Calculated properties

Se vacancy with added O near the interface of amorphous Al₂O₃ on monolayer WSe₂, within 1L WSe₂, 1.6 Å away from interface no. 1 | HISS (remark: one site in one model; includes a wider rearrangement of the stack; not checked against measurements) | passivation energy relative to molecular O₂, E_F at mid-gap of single-layer WSe₂, negative when exothermic: -4.50 eV | passivation reaction energy (negative if exothermic) from H2O, releasing H2 (Fermi level at mid-gap of monolayer WSe2): -1.74 eV